reaction MoH2Cp2* → MoH2(cyclo[CCHCHCHCH])(Cp)* + H* on Mo(110) precovered with 11.4 O per nm², in-plane cell area 1.75 nm² | harmonic transition-state theory on rev-vdW-DF2 (remark: this method missed its lab check on clean surfaces' barriers; the layer has a lower arrangement that the search missed; the barrier may be far too high, as the path may not begin at the reactant's lowest pose; the layer rearranges into a higher form than its reference, and a lower one may exist; may be too fast, as any rise to the separated fragments isn't counted) | log10 of the forward rate coefficient in s⁻¹ at 200 °C 0.7 | log10 of the forward rate coefficient in s⁻¹ at 300 °C 3.2 | log10 of the forward rate coefficient in s⁻¹ at 400 °C 4.9 | common logarithm of the reaction probability per surface collision from the gas phase at 300 °C, layer blocking not included 0.0
reaction Ru(dmbd)(CO)* → Ru(dmbd)* + CO* on Ru(0001), dmbd: 2,3-dimethylbutadiene | harmonic transition-state theory on rev-vdW-DF2 (remark: this method missed its lab check on barriers) | log10 of the forward rate coefficient in s⁻¹ at 200 °C 9.4 | log10 of the forward rate coefficient in s⁻¹ at 300 °C 10.1 | log10 of the forward rate coefficient in s⁻¹ at 400 °C 10.6 | 300 °C reverse rate constant per site at unit coverages, log10(k/s⁻¹) 9.1